Computed values

HSE06+D3 predicts that carbon disulphide (CS$_2$) [P4$_2$/mnm, no. 136] (1.5 GPa) has a computed direct gap E$_g$,dir of 3.604 eV. HSE06+D3(BJ) gives C$_{12}$H$_9$NOS$_2$ [P2$_1$/c, no. 14] (2 GPa) a computed direct gap E$_g$,dir of 3.338 eV and a harmonic average of the effective mass of holes over crystal directions of 1.399 m₀.